1. PtIrW2(110) surface (space group #123), 3.9 Å slab: HSE06 calculated E_gap 0.00 eV
2. ordered Ti5Al0.5Ga0.5 (space group #12): PBEsol (remark: doubtful: it relaxed to a cell whose proportions differ from the given one's by over 8%) formation energy -0.19 eV/atom
3. Y4SiPTeSe (space group #10): r2SCAN bulk modulus K 74 GPa
4. Zn3MgS3Se(11-20) surface (space group #156), 9.7 Å slab: HSE06 calculated minimum vertical band gap 3.413 eV
5. HfZr3VN5 (space group I4mm), (110) surface, 6.7 Å film: PBEsol+DMFT (remark: not the ground state) largest screened d-shell local moment in the paramagnetic phase 1.592 μ_B, largest instantaneous d-electron local moment 2.272 μ_B
6. ZnLi3Ir2Mg2 (space group #21): RPA@r²SCAN formation energy -0.16 eV/atom
7. CoTa8 (space group #139): PET-OMat-S (machine-learned potential) volume 17.4 Å3/atom
8. Pd8Si2P(110) surface (space group #12), 3.9 Å slab: r2SCAN vacuum work function 4.54 eV
9. AuAsTe (space group #8): HSE06 electronic DOS in a window of about ±0.2 eV centered on the Fermi energy 0.247 states/eV per atom, mean magnitude of the group velocity on the Fermi surface 7.659 10⁵ m/s
10. ordered MgTe0.75Se0.25 (space group #221): LDA (remark: doubtful: it includes the strain energy of another functional's geometry) alloy formation enthalpy from the Fm-3m parent compounds MgSe and MgTe 38.03 meV per atom
11. Rh2YAs2(100) surface (space group #129), 4.2 Å slab: r²SCAN+SOC vacuum work function 4.32 eV
12. Pb3Zr5Se (space group #193): LDA electronic DOS in a window of about ±0.4 eV centered on the Fermi energy 0.546 states/eV per atom
13. Ni7Cu3 (space group C2/m): LDA electronic DOS in a window of about ±0.2 eV centered on the Fermi energy 1.332 states/eV per atom, spin polarization ratio near the Fermi energy -56.36 %, largest local spin magnetic moment μ_spin 0.449 μ_B
14. Al2GaPSb2 (space group #156), Mg_Al (next to 4 Sb), 1 out of 18: BLYP (remark: doubtful: it includes the strain energy of another functional's geometry) substitutional energy 0.64 eV
15. Sc2N (space group P63mc), (11-20) surface, 8.0 Å film: PBEsol vacuum work function 3.05 eV
16. HP2-silicon disulfide: LDA (remark: doubtful: it includes the strain energy of another functional's geometry) formation energy -0.79 eV/atom [lab value: SiS2 (Ibam): formation enthalpy -250.6 kJ/mol (298 K)]
17. Ru4MoHf5(101) surface (space group #123), 6.3 Å slab: r2SCAN surface energy 2.89 J m-2
18. Hf3RhCo2Al3 (space group P-62m): r2SCAN electronic DOS in a window of about ±0.2 eV centered on the Fermi energy 0.602 states/eV per atom
19. AuAlS2 (space group R-3m): optB88-vdW hole effective mass (harmonic mean over directions) 0.636 m0
20. CuAgLa2(100) surface (space group #31), 7.0 Å slab: BLYP vacuum work function 2.16 eV
21. Mo3Se3I (space group #148): PBEsol+DMFT largest screened d-shell local moment in the paramagnetic phase 0.179 μ_B, largest instantaneous d-electron local moment 1.724 μ_B
22. PdRhLaP2 (space group #129): rVV10 (remark: doubtful: it includes the strain energy of another functional's geometry) formation energy -1.02 eV/atom
23. GdSeO3Cl (space group Pnma), F substituting for O (2-fold site), 1 in 12: PBEsol (remark: doubtful) net spin magnetic moment per cell 27 μ_B
24. CuPt6W (space group #123), Ga_Pt (next to 4 Cu and 8 Pt), 1 out of 24: PBEsol substitutional energy -1.13 eV